First-principles data

r2SCAN+rVV10 predicts that wurtzite AlN with In on 4.17% of the cation sites (stress-free, one quasi-random Al46In2N48 cell, single domain) (remark: not checked against measurements) has a piezoelectric constant e33 of 1.47 C/m², a piezoelectric constant e31 of -0.60 C/m², a piezoelectric constant e15 of -0.33 C/m² and a piezoelectric constant e31,f of a clamped film of -1.01 C/m².